Computed values

crystal; symmetry; system; theory; remark; result
CsPb₂F₅; No. 139; neutral V_Pb, 32-atom supercell, referenced to the pure elements; PBEsol; -; E_f 3.75 eV
SrMgTiPt₂; No. 119; Cd_Mg, 1 out of 5; HSE06; -; density of states N(E) averaged over approximately EF ± 0.4 eV 0.622 states/eV per atom
Mg₂GeO₄ (magnesium orthogermanate); No. 55; (010) surface, 9.0-Å-thick slab; HISS; -; electron affinity χ 2.22 eV
Cs3AuGe4; Pmmn; (100) surface, 17.8 Å film; HSE06; -; "average distance from each atom to its closest neighbor 2.933 angstrom; distance between the top and bottom atomic planes of the slab 17.21 angstrom; minimum nearest-neighbour distance 2.537 angstrom"
Zn₈N₄HF₃; No. 21; -; PBEsol; doubtful: it relaxed to a cell whose proportions differ from the given one's by over 8%; energy relative to the composition-weighted average of Zn₂NF and Zn₂NH in their I41/amd forms -6.085 meV/atom
Pt5Pd3; P4/mmm; (110) surface, 7.8 Å film; HSE06; -; calculated band gap Eg 0.00 eV
delta-hafnium mononitride; -; Ag_Hf, 1 out of 27; r2SCAN+SOC; doubtful; density of states N(E) averaged over approximately EF ± 0.4 eV 0.255 states/eV per atom
Mg₂CuNiGe₂(010); No. 72; 18.5-Å-thick slab; OFR2; -; work function Φ 3.73 eV
NaSrBi(101̄0); No. 189; 14.4-Å-thick slab; sX-LDA; -; electron affinity χ 2.80 eV
Ta₂PdC; No. 166; neutral V_C, periodic cell with 28 atoms; HSE06; -; density of states N(E) averaged over approximately EF ± 0.4 eV 0.447 states/eV per atom
ZrNiCuZn; F-43m; -; PBEsol; -; density of states N(E) averaged over approximately EF ± 0.4 eV 0.685 states/eV per atom
Li₂S (lithium sulphide); No. 194; -; PBEsol; -; calculated direct band gap 3.390 eV